Q: What does DFT (r2SCAN) give for ZnPt14Mo (P4/mmm)?
A: The volume-normalised absorption cross-section of a small spherical particle in water over 400–700 nm is 9.9 μm²/μm³ and the volume-normalised absorption cross-section of a small spherical particle in water over 700–1350 nm is 2.0 μm²/μm³.

Task: estimate the DFT (r2SCAN) result for SrScIrO6 (P312).
Answer: volume-normalised absorption cross-section of a small spherical particle in water over 400–700 nm 25 μm²/μm³ and volume-normalised absorption cross-section of a small spherical particle in water over 700–1350 nm 1.8 μm²/μm³

Q: What does DFT (r2SCAN) give for YScPtAg (P4mm)?
A: The volume-normalised absorption cross-section of a small spherical particle in water over 400–700 nm is 31 μm²/μm³ and the volume-normalised absorption cross-section of a small spherical particle in water over 700–1350 nm is 8.0 μm²/μm³.

Task: estimate the DFT (r2SCAN) result for Ir2Y3Ge4 (C2/m).
Answer: volume-normalised absorption cross-section of a small spherical particle in water over 400–700 nm 14 μm²/μm³ and volume-normalised absorption cross-section of a small spherical particle in water over 700–1350 nm 6.0 μm²/μm³

Task: estimate the DFT (r2SCAN) result for Au2SrSi (Cmcm).
Answer: volume-normalised absorption cross-section of a small spherical particle in water over 400–700 nm 17 μm²/μm³ and volume-normalised absorption cross-section of a small spherical particle in water over 700–1350 nm 6.9 μm²/μm³

Task: estimate the DFT (r2SCAN) result for Zn12AgCu6 (R-3).
Answer: volume-normalised absorption cross-section of a small spherical particle in water over 400–700 nm 13 μm²/μm³ and volume-normalised absorption cross-section of a small spherical particle in water over 700–1350 nm 2.8 μm²/μm³

Q: What does DFT (r2SCAN) give for Ba3Rh2In3 (Cmcm)?
A: The volume-normalised absorption cross-section of a small spherical particle in water over 400–700 nm is 25 μm²/μm³ and the volume-normalised absorption cross-section of a small spherical particle in water over 700–1350 nm is 6.8 μm²/μm³.

Q: What does DFT (r2SCAN) give for Au2PdSc3 (P4/mmm)?
A: The volume-normalised absorption cross-section of a small spherical particle in water over 400–700 nm is 29 μm²/μm³ and the volume-normalised absorption cross-section of a small spherical particle in water over 700–1350 nm is 7.6 μm²/μm³.

Q: What does DFT (r2SCAN) give for Zn6PtPd (Fmmm)?
A: The volume-normalised absorption cross-section of a small spherical particle in water over 400–700 nm is 18 μm²/μm³ and the volume-normalised absorption cross-section of a small spherical particle in water over 700–1350 nm is 2.5 μm²/μm³.

Task: estimate the DFT (r2SCAN) result for Pt4NiSc5 (P4/mmm).
Answer: volume-normalised absorption cross-section of a small spherical particle in water over 400–700 nm 30 μm²/μm³ and volume-normalised absorption cross-section of a small spherical particle in water over 700–1350 nm 5.9 μm²/μm³

Task: estimate the DFT (r2SCAN) result for Sc2Pd4ZnSn (R-3m).
Answer: volume-normalised absorption cross-section of a small spherical particle in water over 400–700 nm 22 μm²/μm³ and volume-normalised absorption cross-section of a small spherical particle in water over 700–1350 nm 5.5 μm²/μm³

Q: What does DFT (r2SCAN) give for MoRhIr2 (Amm2)?
A: The volume-normalised absorption cross-section of a small spherical particle in water over 400–700 nm is 5.7 μm²/μm³ and the volume-normalised absorption cross-section of a small spherical particle in water over 700–1350 nm is 3.0 μm²/μm³.